Simulation summary

When orthorhombic TiHf5 in Imm2 is calculated with r²SCAN, the average Bader volume of Hf is 22.3 Å³ and the average Bader volume of Ti is 16.5 Å³. We ran r2SCAN+rVV10 on XeTe4O4F20 in P-1 and found that its average Bader volume of Xe is 19.6 Å³, its average Bader volume of Te is 7.8 Å³, its average Bader volume of O is 14.5 Å³ and its average Bader volume of F is 15.3 Å³. We ran r2SCAN+rVV10 on monoclinic C5H4MnN2O5 in P2_1 and found that its average Bader volume of Mn is 10.0 Å³, its average Bader volume of C is 7.5 Å³, its average Bader volume of O is 16.5 Å³, its average Bader volume of N is 14.0 Å³ and its average Bader volume of H is 2.9 Å³. We ran r²SCAN on bcc mercury and found that its average Bader volume of Hg is 27.0 Å³. We ran r²SCAN on cubic dysprosium oxide and found that its average Bader volume of Dy is 14.0 Å³ and its average Bader volume of O is 15.4 Å³. We ran r²SCAN on tetragonal Zn4PtRh2 in I4/mmm and found that its average Bader volume of Rh is 17.8 Å³, its average Bader volume of Pt is 19.6 Å³ and its average Bader volume of Zn is 12.3 Å³. We ran r²SCAN on Ti3SnO7 in P21/m and found that its average Bader volume of Ti is 7.0 Å³, its average Bader volume of Sn is 19.6 Å³ and its average Bader volume of O is 13.1 Å³. When hexagonal Sn2Al3RuY3 in P-62m is calculated with r²SCAN, the average Bader volume of Y is 16.4 Å³, the average Bader volume of Ru is 33.6 Å³, the average Bader volume of Al is 14.2 Å³ and the average Bader volume of Sn is 36.1 Å³. When rhombohedral NpKTeSe in R3m is calculated with r2SCAN+rVV10, the average Bader volume of K is 22.6 Å³, the average Bader volume of Np is 23.3 Å³, the average Bader volume of Te is 48.0 Å³ and the average Bader volume of Se is 39.9 Å³. When monoclinic Bi2Sb3 in Cm is calculated with r2SCAN+rVV10, the average Bader volume of Bi is 31.9 Å³ and the average Bader volume of Sb is 33.2 Å³. When Cu5Ga2Al in I4/mmm is calculated with r²SCAN, the average Bader volume of Cu is 13.3 Å³, the average Bader volume of Ga is 13.4 Å³ and the average Bader volume of Al is 7.7 Å³. We ran r²SCAN on monoclinic Ag2K2TeO6 in C2/m and found that its average Bader volume of K is 19.0 Å³, its average Bader volume of Ag is 17.0 Å³, its average Bader volume of Te is 8.8 Å³ and its average Bader volume of O is 14.6 Å³. When triclinic RhSi3P3 in P1 is calculated with r²SCAN, the average Bader volume of Rh is 18.0 Å³, the average Bader volume of Si is 13.5 Å³ and the average Bader volume of P is 19.3 Å³. We ran r²SCAN on rhombohedral Ag5Mg12Sr2 in R-3m and found that its average Bader volume of Sr is 23.0 Å³, its average Bader volume of Mg is 13.6 Å³ and its average Bader volume of Ag is 45.8 Å³. We ran r²SCAN on tetragonal Zn2Mg4Y in P4_2/mnm and found that its average Bader volume of Y is 19.8 Å³, its average Bader volume of Mg is 9.0 Å³ and its average Bader volume of Zn is 44.7 Å³. We ran r²SCAN on orthorhombic Ti3SiN in Cmcm and found that its average Bader volume of Ti is 10.5 Å³, its average Bader volume of Si is 22.0 Å³ and its average Bader volume of N is 11.4 Å³. When monoclinic Os2NBr8 in C2/m is calculated with r2SCAN+rVV10, the average Bader volume of Os is 14.5 Å³, the average Bader volume of N is 12.0 Å³ and the average Bader volume of Br is 34.3 Å³. When orthorhombic Lu(HSeO3)(SeO3)·2H2O in P2_12_12_1 is calculated with r2SCAN+rVV10, the average Bader volume of Lu is 11.3 Å³, the average Bader volume of H is 1.7 Å³, the average Bader volume of Se is 15.9 Å³ and the average Bader volume of O is 15.3 Å³. We ran r²SCAN on Sr2MgAg in P4/mmm and found that its average Bader volume of Sr is 23.6 Å³, its average Bader volume of Mg is 44.0 Å³ and its average Bader volume of Ag is 41.2 Å³. We ran r²SCAN on tetragonal Au3PdLa2Ge4 in P-4m2 and found that its average Bader volume of La is 22.2 Å³, its average Bader volume of Pd is 20.0 Å³, its average Bader volume of Au is 23.7 Å³ and its average Bader volume of Ge is 17.8 Å³. When V4Co2Si5 in Ibam is calculated with r²SCAN, the average Bader volume of V is 10.1 Å³, the average Bader volume of Co is 11.4 Å³ and the average Bader volume of Si is 14.0 Å³. We ran r²SCAN on C14 Co2Nb in P6_3/mmc and found that its average Bader volume of Nb is 14.5 Å³ and its average Bader volume of Co is 12.4 Å³. We ran r2SCAN+rVV10 on hexagonal FeK6S4 in P6_3mc and found that its average Bader volume of K is 22.1 Å³, its average Bader volume of Fe is 13.6 Å³ and its average Bader volume of S is 38.8 Å³. When triclinic C6H12N4OS in P-1 is calculated with r2SCAN+rVV10, the average Bader volume of C is 8.4 Å³, the average Bader volume of H is 5.1 Å³, the average Bader volume of O is 16.1 Å³, the average Bader volume of N is 13.6 Å³ and the average Bader volume of S is 29.4 Å³. When cubic antiperovskite Ca3GeO is calculated with r²SCAN, the average Bader volume of Ca is 14.1 Å³, the average Bader volume of Ge is 46.6 Å³ and the average Bader volume of O is 15.1 Å³. We ran r²SCAN on Au8Al3 in R-3c and found that its average Bader volume of Au is 20.6 Å³ and its average Bader volume of Al is 6.5 Å³. We ran r²SCAN on Y3Cu in Pnma and found that its average Bader volume of Y is 25.2 Å³ and its average Bader volume of Cu is 35.0 Å³. When trigonal HfGaNaCl6 in P-31c is calculated with r2SCAN+rVV10, the average Bader volume of Na is 9.0 Å³, the average Bader volume of Ga is 23.7 Å³, the average Bader volume of Hf is 11.5 Å³ and the average Bader volume of Cl is 32.8 Å³. We ran r²SCAN on rhombohedral Sn4PtPd2 in R-3m and found that its average Bader volume of Pd is 20.1 Å³, its average Bader volume of Pt is 23.1 Å³ and its average Bader volume of Sn is 21.2 Å³. When triclinic C26H22O10 in P-1 is calculated with r2SCAN+rVV10, the average Bader volume of C is 9.6 Å³, the average Bader volume of H is 5.4 Å³ and the average Bader volume of O is 17.0 Å³. When Nb3SIBr3Cl3 in P3m1 is calculated with r2SCAN+rVV10, the average Bader volume of Nb is 13.6 Å³, the average Bader volume of S is 25.8 Å³, the average Bader volume of I is 36.2 Å³, the average Bader volume of Br is 31.1 Å³ and the average Bader volume of Cl is 26.4 Å³. When Zn2InSn2 in P4/mbm is calculated with r²SCAN, the average Bader volume of Zn is 17.1 Å³, the average Bader volume of In is 23.9 Å³ and the average Bader volume of Sn is 26.1 Å³.